Calculated properties

compound & space group & system & functional & remark & result & experiment \\
\hline
ordered Ba$_{0.8}$Sr$_{0.2}$Zn & P4/mmm & - & DFT (LDA) & - & electronic DOS in a window of about ±0.2 eV centered on the Fermi energy 0.704 states/eV per atom & - \\
(100) UBaTe$_4$ surface & C2/m & slab thickness = 18.4 Å & DFT (LDA) & - & magnetization M 0.37 μ_B/atom & - \\
Pd$_2$ZrBaSb$_2$ & P$\bar{3}$m1 & - & DFT-HSE06 & - & electronic DOS in a window of about ±0.2 eV centered on the Fermi energy 0.299 states/eV per atom & - \\
(100) VO surface & P4/nmm & slab thickness = 12.6 Å & HISS & doubtful: it includes the strain energy of another functional's geometry & E$_{surf}$ -0.25 J/m² & - \\
TaNb2Ru5 & Pbam & (100) surface, 5.4 Å film & HISS & - & computed VBM–CBM gap 0.00 eV & - \\
(010) Mg$_2$RaS$_3$ surface & Immm & slab thickness = 10.4 Å & PET-MAD-S 1.6 (machine-learned potential) & - & E$_{surf}$ 0.54 J/m² & - \\
CaRhN & P4/mmm & - & DFT-PBEsol & - & elastic stiffness coefficient c$_{13}$ 54.76 GPa; elastic stiffness coefficient c$_{33}$ 662.1 GPa; elastic stiffness coefficient c$_{44}$ 36.15 GPa; VRH Poisson's ratio 0.303 & - \\
CeMo2CSi2 & P4/mmm & Al substituting for Si, 1 in 8 & DFT-PBEsol & - & substitutional energy 0.78 eV & - \\
(110) Rh$_2$MgSi surface & Fm$\bar{3}$m & slab thickness = 4.2 Å & DFT-HSE06 & doubtful: it includes the strain energy of another functional's geometry & E$_{surf}$ 1.52 J/m² & - \\
Ge$_3$PO$_4$F$_3$ & P1 & S-on-O substitution (site 3 of 4), with 12.5% sulfur & HISS & - & computed widest gap in the density of states around E$_F$ 5.185 eV; computed HOMO-LUMO gap 5.185 eV & - \\
Ti$_5$ZrC$_6$ & P4/mmm & neutral vacant Ti site (site 2 of 3), pure-element reservoirs, 48-atom supercell & SevenNet-0 (machine-learned potential) & - & formation enthalpy 7.35 eV & - \\
SrZn2GeSi & I4mm, No. 107 & - & OFR2 & - & electronic DOS in a window of about ±0.4 eV centered on the Fermi energy 0.202 states/eV per atom & - \\
(110) monoclinic WNiO$_4$ surface & - & slab thickness = 3.5 Å & DFT-PBEsol & not the ground state & E$_{vac}$ − E$_{VBM}$ 6.57 eV & - \\
awaruite (FeNi$_3$) & - & - & DFT (LDA) & - & electronic DOS in a window of about ±0.4 eV centered on the Fermi energy 0.924 states/eV per atom; DOS spin polarization near E$_F$ -57.06 %; largest atomic spin magnetic moment 2.721 μB & ordered moment 3 μB (for Fe, ordered alloy, approximate value, neutron scattering) \\
SrIrNiSb2 & P4/nmm & - & DFT-r2SCAN & - & a-axis lattice constant 4.583 Å; c lattice constant 10.31 Å; theoretical density 8.921 g cm⁻³; mean nearest-neighbour (NN) spacing 2.766 Å; smallest interatomic separation 2.593 Å & - \\
ordered Zr$_{0.4}$Ti$_{0.6}$C & Immm & - & DFT-HSE06 & - & computed VBM–CBM gap 0.00 eV & - \\
AlSc$_4$YN$_6$ & Pmm2 & neutral vacant Y site, cell size N$_{atoms}$ = 48 & DFT-HSE06 & doubtful: the moment doesn't fit the electron count, so bands are partly filled on this k-mesh & computed widest gap in the density of states around E$_F$ 0.480 eV; computed HOMO-LUMO gap 0.000 eV; total spin magnetic moment of the cell 1.75 μB; largest atomic spin magnetic moment 0.397 μB & - \\
Sc4AsSe4 & I4/m & - & r2SCAN+SOC & - & electronic DOS in a window of about ±0.4 eV centered on the Fermi energy 0.332 states/eV per atom & - \\
Pt$_3$PdSe$_8$ & R$\bar{3}$ & - & DFT (LDA) & doubtful: differences from other cells or methods may come from unequal k-meshes, smearings or other settings & elastic stiffness coefficient c$_{44}$ 39.00 GPa & - \\
Sn$_5$GaAu$_4$Pt$_2$ & P1 & two dopants in close proximity & DFT-PBEsol & - & electronic DOS in a window of about ±0.4 eV centered on the Fermi energy 0.386 states/eV per atom; defect–defect interaction energy (negative if attractive) -0.086 eV & - \\
Bi6Te3S5 & Cm & - & rev-vdW-DF2 & - & formation enthalpy -0.29 eV/atom & - \\
SnI$_2$O$_6$F$_2$ & - & free-standing 2D crystal & DFT-HSE06 & - & electron affinity χ 3.25 eV & - \\
IrFr$_3$F$_6$ & Fm$\bar{3}$m & neutral native Ir interstitial, cell size N$_{atoms}$ = 30 & RS-DDH & doubtful: differences from other cells or methods may come from unequal k-meshes, smearings or other settings & largest atomic spin magnetic moment 0.705 μB & - \\
stannite ZnCu$_2$SiTe$_4$ & - & Sb-on-Cu substitution, sublattice concentration 1/8 & DFT-HSE06 & - & substitutional energy 3.88 eV & - \\